[r²SCAN] Sm2Ir2Al (space group Immm, no. 71): E_f = -0.9 eV atom⁻¹
[AFQMC on cohesion (against r²SCAN+rVV10)] 1T-SnSeS: auxiliary-field quantum Monte Carlo correction to the cohesive energy = -0.08 eV atom⁻¹
[r²SCAN] Dy4HgS2 (space group Cmcm, no. 63): theoretical density = 8.88 g/cm^3, formation energy with respect to competing phases = 2 meV/atom, electronic density of states at the Fermi level N(EF) = 0.63 per eV per atom
[r²SCAN] Ti3ON3 (space group I-43m): cell volume per atom = 11 Å³ per atom
[r²SCAN] Cu2InAlSe4 (space group I-4, no. 82): theoretical density = 5.27 g/cm^3, formation energy with respect to competing phases = 4 meV/atom, E_coh = 3.64 eV atom⁻¹
[r²SCAN] YAu2 (space group I4/mmm, no. 139), (1 1 0) surface plane: workfunction = 3.8 eV
[HSE] BaAg2O2 (space group I4_1/amd, no. 141): bulk modulus calculated with the HSE06 hybrid functional = 60.9 GPa, shear modulus (HSE06) = 20 GPa, Young's modulus calculated with HSE06 = 54 GPa
[r²SCAN] Ca2NiIrO6 (space group P2_1/c, no. 14): theoretical density = 6.31 g/cm^3, formation energy with respect to competing phases = -7 meV/atom, E_coh = 5.25 eV atom⁻¹
[r²SCAN] Rb2Se2O5 (space group P1, no. 1): theoretical density = 3.57 g/cm^3, formation energy with respect to competing phases = -10 meV/atom, E_coh = 3.64 eV atom⁻¹
[r²SCAN] Ba2HgS3 (space group Pnma, no. 62): theoretical density = 5.55 g/cm^3, formation energy with respect to competing phases = 4 meV/atom, E_coh = 3.97 eV atom⁻¹; vs measured: density = 5.65 g/cm³ (orthorhombic, X-ray density)
[r²SCAN] CuZn2GaTe4 (space group I-42m): magnetic moment per atom = 0.0 Bohr magnetons per atom
[r²SCAN] Mn5Ge (space group P-1, no. 2), (0 1 0) surface plane: surface energy σ = 1.4 J/m^2